First-principles data

gas-phase reaction RhH(PF3)4 → Rh(PF3)4 + H by a collision-limit estimate on PBE0-D3(BJ) (remark: not checked against measurements) → log10 of an upper bound on the high-pressure rate constant in s⁻¹ (200 °C) -15.7, log10 of an upper bound on the high-pressure rate constant in s⁻¹ (300 °C) -9.8, log10 of an upper bound on the high-pressure rate constant in s⁻¹ (400 °C) -5.7
gas-phase reaction ZnCl(OCH2CF3) → ZnCl + OCH2CF3 by a collision-limit estimate on r²SCAN-D4//PBE0-D3(BJ) (remark: not checked against measurements) → log10 of an upper bound on the high-pressure rate constant in s⁻¹ (200 °C) -19.4, log10 of an upper bound on the high-pressure rate constant in s⁻¹ (300 °C) -12.7, log10 of an upper bound on the high-pressure rate constant in s⁻¹ (400 °C) -8.0
the gas-phase reaction ReCp(C2Me2)(CO)2 → ReCp(CO)2 + butyne, C2Me2: 2-butyne, butyne: 2-butyne by a collision-limit estimate on PBE0-D3(BJ) (remark: not checked against measurements) → log10 of an upper bound on the high-pressure rate constant in s⁻¹ (200 °C) -4.9, log10 of an upper bound on the high-pressure rate constant in s⁻¹ (300 °C) -0.8, log10 of an upper bound on the high-pressure rate constant in s⁻¹ (400 °C) 2.1
the gas-phase reaction Mg(iPrCp)2 → Mg(iPrCp) + iPrCp by a collision-limit estimate on ωB97M-V//PBE0-D3(BJ) (remark: not checked against measurements) → log10 of an upper bound on the high-pressure rate constant in s⁻¹ (200 °C) -16.7, log10 of an upper bound on the high-pressure rate constant in s⁻¹ (300 °C) -10.0, log10 of an upper bound on the high-pressure rate constant in s⁻¹ (400 °C) -5.3
gas-phase reaction [InF3]2 → 2 InF3 by a collision-limit estimate on PBE0-D3(BJ) (remark: not checked against measurements) → log10 of an upper bound on the high-pressure rate constant in s⁻¹ (200 °C) -2.5, log10 of an upper bound on the high-pressure rate constant in s⁻¹ (300 °C) 1.1, log10 of an upper bound on the high-pressure rate constant in s⁻¹ (400 °C) 3.7
gas-phase reaction La(SiH3)3 → La(SiH3)2 + SiH3 by a collision-limit estimate on r²SCAN-D4//PBE0-D3(BJ) (remark: not checked against measurements) → log10 of an upper bound on the high-pressure rate constant in s⁻¹ (200 °C) -6.1, log10 of an upper bound on the high-pressure rate constant in s⁻¹ (300 °C) -2.0, log10 of an upper bound on the high-pressure rate constant in s⁻¹ (400 °C) 0.8
gas-phase reaction Al(NMe2)2 → Al(NMe2) + NMe2 by a collision-limit estimate on CCSD(T)//PBE0-D3(BJ) (remark: not checked against measurements) → log10 of an upper bound on the high-pressure rate constant in s⁻¹ (200 °C) -2.9, log10 of an upper bound on the high-pressure rate constant in s⁻¹ (300 °C) 0.9, log10 of an upper bound on the high-pressure rate constant in s⁻¹ (400 °C) 3.5
gas-phase reaction Se(SiMe3)2 → Se(SiMe3) + SiMe3 by a collision-limit estimate on ωB97M(2)//PBE0-D3(BJ) (remark: not checked against measurements) → log10 of an upper bound on the high-pressure rate constant in s⁻¹ (200 °C) -19.3, log10 of an upper bound on the high-pressure rate constant in s⁻¹ (300 °C) -12.5, log10 of an upper bound on the high-pressure rate constant in s⁻¹ (400 °C) -7.7
gas-phase reaction LaCp2Ph → LaCp2 + Ph by a collision-limit estimate on ωB97M(2)//PBE0-D3(BJ) (remark: not checked against measurements) → log10 of an upper bound on the high-pressure rate constant in s⁻¹ (200 °C) -18.4, log10 of an upper bound on the high-pressure rate constant in s⁻¹ (300 °C) -12.0, log10 of an upper bound on the high-pressure rate constant in s⁻¹ (400 °C) -7.4
the gas-phase reaction [Ti(NH2)4]2 → 2 Ti(NH2)4 by a collision-limit estimate on ωB97M-V//PBE0-D3(BJ) (remark: not checked against measurements; unsure, as CCSD(T) disagrees) → log10 of an upper bound on the high-pressure rate constant in s⁻¹ (200 °C) 10.6, log10 of an upper bound on the high-pressure rate constant in s⁻¹ (300 °C) 12.5
gas-phase reaction Zn(CF3)Cl → Zn(CF3) + Cl by a collision-limit estimate on r²SCAN-D4//PBE0-D3(BJ) (remark: not checked against measurements) → log10 of an upper bound on the high-pressure rate constant in s⁻¹ (200 °C) -31.0, log10 of an upper bound on the high-pressure rate constant in s⁻¹ (300 °C) -22.6, log10 of an upper bound on the high-pressure rate constant in s⁻¹ (400 °C) -16.7
the gas-phase reaction CuCp(N2) → CuCp + N2 by a collision-limit estimate on CCSD(T)//PBE0-D3(BJ) (remark: not checked against measurements) → log10 of an upper bound on the high-pressure rate constant in s⁻¹ (200 °C) 4.2, log10 of an upper bound on the high-pressure rate constant in s⁻¹ (300 °C) 6.5, log10 of an upper bound on the high-pressure rate constant in s⁻¹ (400 °C) 8.1